reaction WCp2* + H* → W(Cp)* + CpH* on W(110) / harmonic transition-state theory on RPBE//rev-vdW-DF2 (remark: an adsorbate's ring lies on the surface, and has nearly left its metal; the saddle is only one stage's, and another may be higher; DFT didn't follow the whole path) / log10 of the forward rate constant in s⁻¹ (200 °C, per site at unit coverages): -7.3 / log10 of the forward rate constant in s⁻¹ (300 °C, per site at unit coverages): -3.8 / log10 of the forward rate constant in s⁻¹ (400 °C, per site at unit coverages): -1.4
α-cristobalite SiO$_2$(101) slab with single (Q3) silanols at a coverage of 4.9 nm⁻², Cl atom (in Cl2Si; bonded to Si; accepting an H bond from O; one of 2 alike) of the adsorbed product of the step O-H* + O-SiCl3* → (O)2SiCl2* + HCl (earlier: SiCl4 binds at O-H and loses Cl as HCl), at a coverage of 0.61/nm² / r²SCAN on r²SCAN+rVV10 geometries (remark: the product may have lower forms) / Bader charge of Cl (ground state): -0.73 e / Bader charge of Cl (with the core hole, counting its charge): 0.05 e / adsorbate's gain of Bader electrons with the core hole (which overstates the charge transfer): 0.15
clean Si(001)-2×1, band of the Si-O stretch of OH bonded to Si (mixed with the motion of the slab's own bonds; bend of OH bonded to Si; one mode per cell) at the reacting site after the step H2O(g) → OH* + H* (at the two atoms of one dimer (bare Si and bare Si)), 2.4 nm² cell / GGA-PBEsol (remark: not checked against measurements; the product may have lower forms; rough, from few k-points) / infrared intensity (per cell, summed over both in-plane directions): 110 km/mol
TiSi$_2$ (Fddd, no. 70), Re randomly substituted for Ti, 11.9 defects per 100 lattice sites, i.e. 36% of the Ti sublattice / GGA-PBEsol / typical distance from Re to the nearest Re: 3.17 Å / typical distance from Re to the nearest Ti: 3.15 Å / typical distance from Re to the nearest Si: 2.52 Å / typical distance from Ti to the nearest Ti: 3.13 Å / typical distance from Ti to the nearest Si: 2.52 Å / typical distance from Si to the nearest Si: 2.48 Å
amorphous indium gallium zinc oxide with an atomic ratio of In:Ga:Zn = 10:1:1, O atom (bonded to 4 In; 3.48 Å from the defect) at interstitial H (charge +1; as a hydroxyl; nearest metals In at 2.7 Å, In at 2.7 Å, In at 2.7 Å, In at 3.2 Å and In at 3.2 Å) / r²SCAN (remark: such values missed their lab check; a learned potential made the glass; the structure isn't a minimum in HSE06) / quadrupole coupling C_Q of ¹⁷O: 2.53 MHz / field-gradient asymmetry η: 0.45
Ga+Gd co-substituted rocksalt AlN (cation-site fractions: 12.5% Ga, 12.5% Gd), 0 GPa, Al$_{36}$Ga$_6$Gd$_6$N$_{48}$ quasirandom supercell, single configuration / r²SCAN (remark: not checked against measurements) / lattice constant a: 4.233 Å
gas-phase ligand-exchange reaction RhF$_6$ + SiCl$_4$ → RhClF$_5$ + SiCl$_3$F / PBE0-D3(BJ)//ωB97X-D3(BJ) (remark: not checked against measurements) / reaction enthalpy at 298 K: -83.9 kJ/mol
Mg$_3$CdTe$_4$ (P-43m, no. 215), phosphorus at the cadmium position ($\mathrm{P_{Cd}}$), alloy with an ordered atomic arrangement / r²SCAN+rVV10 with HSE06 band edges (remark: a charge may not be stable; such peaks were too low in GaN) / emission peak if radiative (hole capture at charge 0): 0.77 eV
Ca-substituted wurtzite ZnS (8.33% cation-site substitution), 0 GPa, Zn$_{44}$Ca$_4$S$_{48}$ quasirandom supercell, single configuration / GGA-PBEsol (remark: not checked against measurements) / lattice constant a: 3.844 Å / lattice constant c: 6.236 Å
reactant complex of the gas-phase ligand exchange Ta((CH3)3CN)(N(CH3)2)3 + BH3 → TaH((CH3)3CN)(N(CH3)2)2 + BH2N(CH3)2, singlet state / PBE0-D3(BJ)//ωB97X-D3(BJ) (remark: not checked against measurements) / enthalpy at 298 K relative to the separated reactants: -182.8 kJ/mol
dicobalt hexacarbonyl tert-butylacetylene adsorbed on bare TiN(111), ending in Ti, coverage 0.68 per nm², reacted: split into Co2C12H9O6 (on Ti) and H (on Ti), 1 C-H bond opened / r²SCAN+rVV10 (remark: this method missed its lab check; the slab's magnetism is unchecked; the slab's magnetism is probably much exaggerated; other products may be lower) / reactive adsorption energy from the gas (negative if exothermic): -14.95 eV
CF$_3$C(O)CCO adsorbate on Rh(100) / r²SCAN+rVV10//rev-vdW-DF2 (remark: the same calculation in rev-vdW-DF2 missed its lab check) / formation energy (against H2O(g), CH4(g), HF(g) and H2(g)): 6.67 eV
InGaZnO$_4$, O primary knock-on atom (PKA), layered, Ga/Zn-ordered, axes b < a < c, PKA bonded to 1 Ga and 3 In, 182-atom supercell, 0 K, recoil ~3° off [001], 56° from the closest bond direction, impact parameter 1.7 Å to the O atom 4.5 Å ahead, single trajectory, recoil energy 15.7 eV / RPBE on r²SCAN geometries (remark: not checked against measurements) / energy stored in the relaxed damage: 5.12 eV
bare Ir(111) surface, band of the antisymmetric C-H stretch of CH3 bonded to C (2 modes per cell) at the reacting site after the step Ru(EtCp)2 → C14H17Ru* + H* (Ru(EtCp)2 dissociates at a C-H bond of an ethyl's CH3), cell area 1.0 nm² / rev-vdW-DF2 (remark: the product may have lower forms) / mean length of the stretching bonds: 1.103 Å
a shorted capacitor of polar (Pca21) Hf0.5Zr0.5O2 (001) between Ta(001) electrodes, 8 cation planes thick, ordered alloy, bcc Ta strained to fit the film, abrupt single-domain model, polarization counted from cubic fluorite / LDA on r²SCAN+rVV10 geometries (remark: the same calculation in r2SCAN+rVV10 missed its lab check; includes any change in the interface's bonding) / change in the electron barrier on polarization switching (pointing away from the electrode minus toward it): 0.25 eV
amorphous In-Zn oxide (In:Zn = 1:3), Zn atom (bonded to 4 O; 1.95 Å from the defect) at an O vacancy (charge +2; the missing O was bonded to 4 Zn; nearest metals Zn at 1.9 Å, Zn at 2.1 Å, Zn at 2.4 Å, Zn at 2.9 Å and Zn at 2.9 Å) / LAK on r²SCAN geometries (remark: such values missed their lab check; a learned potential made the glass; the sign means little, as η is near 1) / quadrupole coupling C_Q of ⁶⁷Zn: 20.6 MHz